{"formula": "CH3CH(CH3)OH* on Ru(0001) bearing 3.1 pre-adsorbed N,N′-dimethylacetamidinate (Me-amd) ligands per nm²", "case": "1.59 nm² cell, Me-amd: N,N'-dimethylacetamidinate", "xc": "optB88-vdW//rev-vdW-DF2", "remark": "the same calculation in rev-vdW-DF2 missed its lab check on clean surfaces", "adsorption energy (negative if bound) [eV]": -0.53}
{"formula": "Mo(acac)3 adsorbed on Mo(110) precovered with 1.1 acac per nm²", "case": "1.75 nm² cell, acac: acetylacetonate", "xc": "r2SCAN+rVV10//rev-vdW-DF2", "remark": "the same calculation in rev-vdW-DF2 missed its lab check on clean surfaces; the layer rearranges into a higher form than its reference, and a lower one may exist; the search may have missed a lower arrangement of the layer", "adsorption energy (negative if bound) [eV]": -6.37, "change in adsorption energy from the clean surface (positive if weaker) [eV]": 0.92}
{"formula": "chd adsorbed on Ir(111) precovered with 2.5 Me-amd per nm²", "case": "1.61 nm² cell, Me-amd: N,N'-dimethylacetamidinate, chd: 1,3-cyclohexadiene", "xc": "RPBE//rev-vdW-DF2", "remark": "the same calculation in rev-vdW-DF2 missed its lab check on clean surfaces", "adsorption energy (negative if bound) [eV]": 0.97}